the aqueous cleavage of the Si-N bond of SiH(NH2)2-NHSiH3 (a cluster model of hydrogen-rich nitride or polysilazane) by HF2⁻, 3 further explicit waters, etchant at 1 mol/L, associative path
functional: LC-ωPBE-D3(BJ)/SMD//B3LYP-D4
remark: this method missed its lab check
Gibbs energy change ΔG for forming the prereaction complex from the separated reactants at 25 °C: 22.0 kJ mol⁻¹
free energy of the Si–F bond-forming transition state TS1 relative to the isolated reactants at 25 °C: 34.2 kJ mol⁻¹
ΔG(INT1, adduct) at 25 °C relative to separated reactants: -34.9 kJ mol⁻¹
ΔG_TS2 relative to the free reactants (Si-F bond forming, T = 25 °C): 34.5 kJ mol⁻¹
G_rel of intermediate 2 (adduct, 25 °C, reference: reactants at infinite separation): 9.6 kJ mol⁻¹
ΔG(separated reactants → H-transfer TS3) at 25 °C: 23.6 kJ mol⁻¹

w-AlN(0001) capacitor (Pd(111) electrodes, shorted, V = 0), 8-cation-layer film, fcc Pd electrodes strained to the film's lattice, monodomain, sharp interfaces
functional: RPBE on r²SCAN+rVV10 geometries
remark: the same calculation in HSE06 missed its lab check
electron barrier Φe at the interface with negative bound polarization charge: 3.16 eV
Φn (P pointing toward the interface): 2.80 eV
p-type SBH (polarization away from the interface): 1.17 eV
depth of the valence-band maximum below the electrode Fermi level (P toward the interface): 1.53 eV

the first transition state in the aqueous cleavage of the Si-Si bond of SiH2(OH)-SiH(SiH3)2 (a cluster model of silicon) by F⁻, 3 further explicit waters, etchant at 1 mol/L, associative path; at this point: Si-F forms
functional: B3LYP-D4/C-PCM
silicon–silicon separation along the bond to the leaving group: 2.348 angstrom
abs(ν_imag): 109 cm-1
Si-F distance (forming bond): 2.171 angstrom
∠(incoming group···central atom–leaving group): 84 °

bare W(110), MoCl5 adsorbed on a full inhibitor layer of trimethoxy(propyl)silane (bound by Si(nPr)(OMe)3 → SiC5H13O2* + CH2O* + ½ H2; 2.0 per nm²), less one molecule per cell,, 1.48 nm² cell
functional: transition-state theory on rev-vdW-DF2//r²SCAN+rVV10
remark: not checked against measurements; its electronic state is in doubt; the reference layer relaxed to a lower form; with estimated vibrations
activation energy for molecular desorption from the Arrhenius equation at 400 °C: 6.17 eV
log10 k_des (k_des in s⁻¹) for desorption of the intact molecule at 250 °C: -40.7
log10 k_des (k_des in s⁻¹) for desorption of the intact molecule at 400 °C: -27.5
log10 k_des (k_des in s⁻¹) for desorption of the intact molecule at 550 °C: -19.1

F2 on fluorinated β-phase Ga2O3(010) with terminal and bridging F densities of 2.9 and 8.7 nm⁻², coverage 0.73 per nm², reacted: split into F (on O) and F (on Ga), 1 F-F bond opened
functional: rev-vdW-DF2//r²SCAN+rVV10
remark: not checked against measurements; the surface is metastable, as it has a lower form; other products may be lower
ΔE_ads, reactive, from the gas phase (exothermic < 0): -1.24 eV

magnesium oxide, germanium-on-magnesium substitution, charge 0, atom: Ge with 6 O at 2.23 to 2.24 Å, part of the defect
functional: PBEsol ΔSCF on r²SCAN geometries
remark: such values missed their lab check
Ge 2p core-level shift with respect to Ge_Mg in the +2 charge state: -2.37 eV

methylated amorphous SiO2 (a model of SiOCH), with 2.8 Si-CH3 and 1.4 OH per nm², carrying the product of O-H* + Ru(EtCp)2 → O-Ru(EtCp)* + EtCpH, reaction Ru(EtCp)* + H2 → RuH(EtCp)* + H* (with that H on an atom that held the fragment), 1.45 nm² cell
functional: rev-vdW-DF2//r²SCAN+rVV10
remark: not checked against measurements; one patch of a glass that a learned potential made; the precursor's own reaction is doubtful; the slab may have a lower form
ΔE‡ (from the adsorbed state): 0.98 eV
transition-state energy referenced to the reactants at infinite separation: 0.55 eV
ΔE, separated reactants → adsorbed products: 0.50 eV

β-ZrF4(100) with one added ZrF4 unit, reaction Zr(CH3)2* + F* + Al(CH3)3(g) → Zr(CH3)3* + AlF(CH3)2(g) at the added Zr atom (originally bonded to 6 F), 1.54 nm² cell
functional: HSE06-D3(BJ)//r²SCAN+rVV10
remark: not checked against measurements
ligand uptake energy (negative = exothermic): 0.34 eV

gaseous Ir(OAc)2⁻, singlet, anion of: bis(acetato)iridium
functional: B2GP-PLYP-D3(BJ)//ωB97X-D3(BJ)
ΔE(singlet → triplet) excluding zero-point energy: 0.24 eV

[Sc(SO4)(H2O)5]⁺(aq), pentagonal bipyramidal, singlet, ligand bound by 2 sulfuryl O; ligand, in any protonation state: sulfate
functional: ωB97M-V/SMD//B3LYP-D4 with no outer waters
IAO partial charge of Sc: 1.43 e
q_IAO(SO4 ligand): -1.42 e
mean net charge per inner-sphere water molecule in the intrinsic atomic orbital basis: 0.20 e
intrinsic atomic orbital (IAO) charge of the most positive hydrogen: 0.447 e

otherwise clean Si(001)-2×1 having one Sn atom as dimer partner of the first atom, reaction Cl* + H* → HCl(g) (recombinative desorption) at neighbouring atoms of two dimers in one row (Si-Cl and Si-H), lateral cell area of 2.36 nm²
functional: r²SCAN+rVV10
remark: this method missed its lab check on barriers; no saddle was found
forward activation energy: 2.73 eV

gaseous SeH(NHMe), name: hydrido(methylamido)selenium
functional: ωB97X-D3(BJ)
ZPE correction: 1.712 eV
harmonic wavenumber of the lowest-frequency vibration: 228 cm-1
highest harmonic frequency: 3593 cm-1

a-In–Ga–Zn–O with cation ratio In:Ga:Zn = 2:1:1, O atom (bonded to 1 In, 1 Ga and 1 Zn; 2.66 Å from the defect) at interstitial H (charge +1; as a hydroxyl; nearest metals Ga at 2.3 Å, In at 2.4 Å, Ga at 2.5 Å, Ga at 2.8 Å and In at 3.0 Å)
functional: HSE06 on r²SCAN geometries
remark: such values missed their lab check; a learned potential made the glass
¹⁷O quadrupole coupling C_Q (eQV_zz/h): -4.77 MHz

In-Zn-O in the amorphous phase (In:Zn at. ratio 1:2), Zn atom (bonded to 4 O; 3.97 Å from the defect) at interstitial H (charge +1; as a hydroxyl; nearest metals Zn at 2.4 Å, Zn at 2.6 Å, Zn at 2.6 Å, In at 2.7 Å and Zn at 2.8 Å)
functional: r2SCAN
remark: such values missed their lab check; a learned potential made the glass
⁶⁷Zn C_Q: 20.9 MHz
quadrupolar asymmetry parameter ηQ: 0.60

gallium nitride, chromium-on-gallium substitution, ground-state structure at each charge state q
functional: r2SCAN
remark: not checked against measurements
relaxation volume ΔV_rel of the 0 charge state: 1.2 Å^3
dE_f/dε for biaxial strain in the (001) plane, tension positive, q = 0: -61 meV/%
lowest slope of formation energy vs. tensile strain among defect orientations, uniaxial stress along [100], charge 0: -53 meV/%
rate of change of the formation energy with uniaxial-stress tensile strain along [100], q = 0, highest value over orientations: -4 meV/%

a-In–Ga–Zn–O with cation ratio In:Ga:Zn = 1:3:6, Zn atom (bonded to 4 O; 3.84 Å from the defect) (the lower in coupling of 2 such) at an O vacancy holding one H (charge -1; as H on metal; the missing O was bonded to 2 Ga and 1 Zn; nearest metals Ga at 1.8 Å, Zn at 2.0 Å, Ga at 2.4 Å, Zn at 2.5 Å and Zn at 3.1 Å)
functional: LAK on r²SCAN geometries
remark: such values missed their lab check; a learned potential made the glass; it may ionize in a larger cell; metals trap two of the electrons, and in HSE06 such forms are almost never as stable as charge +1
⁶⁷Zn C_Q: -17.7 MHz